Simulation summary

[r²SCAN+rVV10//rev-vdW-DF2] elementary step Si2H6* → 2 SiH3* on a CoSi(100) slab exposing both Co and Si and precovered with 4.3 PF3/nm², 1.17 nm² cell (remark: the same calculation in rev-vdW-DF2 missed its lab check on clean surfaces' barriers; the barrier may be too high, as the path starts above the reactants' lowest state; a lower path, on which other bonds change too, may exist; the slab's lower magnetic state isn't used): activation barrier relative to the adsorbed reactant = 1.64 eV, Ea of the reverse step, with the products adsorbed apart as the reference = 2.80 eV, apparent activation barrier, referenced to the gas-phase reactant = 0.33 eV, ΔΔE_TS (covered − clean, each vs. gas phase) = 2.40 eV
[r²SCAN+rVV10//rev-vdW-DF2] reaction Rh(hfac)(CO)2* → Rh(CO)2* + hfac* on Rh(111) precovered with 5.7 CO per nm², 1.57 nm² cell, hfac: hexafluoroacetylacetonate (remark: the same calculation in rev-vdW-DF2 missed its lab check on clean surfaces' barriers; the barrier may be too high, as the path starts above the reactants' lowest state; the slab's lower magnetic state isn't used): activation barrier relative to the adsorbed reactant = 0.88 eV, apparent activation barrier, referenced to the gas-phase reactant = -2.64 eV, ΔΔE_TS (covered − clean, each vs. gas phase) = 0.73 eV
[rev-vdW-DF2] reaction SiIN(C(CH3)(NCH3))(CH3)* → Me-amd* + SiI* on Sc/Si-terminated ScSi(010) (axes c < a < b), Me-amd: N,N'-dimethylacetamidinate (remark: this method missed its lab check; the path may rise further; the barrier may be far too high, as the path may not begin at the reactant's lowest pose; only an estimate, as no saddle converged; further bonds break past the saddle): activation barrier relative to the adsorbed reactant = 1.15 eV
[rev-vdW-DF2] surface reaction CH3N_ads → CH2N_ads + H_ads on RuAl(110), Al/Ru termination (remark: this method missed its lab check): activation barrier relative to the adsorbed reactant = 0.32 eV
[RPBE//rev-vdW-DF2] splitting of chemisorbed SiClCH3 into adsorbed SiCH3 and a chlorine adatom on Si-terminated Mo5Si3(110): activation barrier relative to the adsorbed reactant = 0.83 eV
[RPBE//rev-vdW-DF2] CH3OH* dissociation to CH2OH* and H* on the Ir(211) surface at a Cp precoverage of 1.6 nm⁻², 1.82 nm² cell: activation barrier relative to the adsorbed reactant = 0.53 eV, Ea of the reverse step, with the products adsorbed apart as the reference = 1.16 eV, apparent activation barrier, referenced to the gas-phase reactant = 0.46 eV
[rev-vdW-DF2] dissociation of Mo(acac)3* into Mo(acac)2* and acac* on Mo(110) with 24.0 preadsorbed B atoms per nm², 1.75 nm² cell, acac: acetylacetonate (remark: this method missed its lab check on clean surfaces' barriers; the search may have missed a lower arrangement of the layer; DFT didn't follow the whole path): activation barrier relative to the adsorbed reactant = 0.76 eV, apparent activation barrier, referenced to the gas-phase reactant = -1.48 eV
[optB88-vdW//rev-vdW-DF2] reaction Si(CH3)2* → SiCH3* + CH3* on Al/Cu-terminated η2-CuAl(001) (axes b < c < a) (remark: the same calculation in rev-vdW-DF2 missed its lab check): activation barrier relative to the adsorbed reactant = 0.90 eV
[r²SCAN+rVV10//rev-vdW-DF2] the reaction RuCl4* → RuCl3* + Cl* on Ru(0001) precovered with 15.7 Zn per nm², 1.02 nm² cell (remark: the same calculation in rev-vdW-DF2 missed its lab check on clean surfaces' barriers; may be bound too weakly, as this method favours another spin): activation barrier relative to the adsorbed reactant = 0.42 eV, apparent activation barrier, referenced to the gas-phase reactant = -4.00 eV, ΔΔE_TS (covered − clean, each vs. gas phase) = 2.44 eV
[optB88-vdW//rev-vdW-DF2] reaction Hf(NH3)Cp2* → Hf(NH2)Cp2* + H* on Hf/N-terminated HfN(100) (remark: the same calculation in rev-vdW-DF2 missed its lab check; the barrier may be far too high, as the path may not begin at the reactant's lowest pose; DFT didn't follow the whole path): activation barrier relative to the adsorbed reactant = 1.29 eV
[rev-vdW-DF2] SiH2I2* → SiHI2* + H* on the Ni-terminated δ-Ni2Si(100) surface (b < a < c setting) with 5.7 I/nm² preadsorbed, 1.05 nm² cell (remark: this method missed its lab check on clean surfaces' barriers; an adsorbed state may be short-lived): activation barrier relative to the adsorbed reactant = 0.22 eV
[r²SCAN+rVV10//rev-vdW-DF2] decomposition of Al(CH3)3F* to Al(CH3)3* + F* over aluminum-terminated Al3Ta(110) with preadsorbed carbon (8.6 atoms/nm²), 1.4 nm² cell (remark: the same calculation in rev-vdW-DF2 missed its lab check on clean surfaces' barriers; the surface itself rearranges; the layer rearranges into a lower form than its reference; the layer has a lower arrangement that the search missed; counts from the reactant's rearranged layer; may include a further rebuilding of the surface; further bonds break past the saddle): activation barrier relative to the adsorbed reactant = 1.16 eV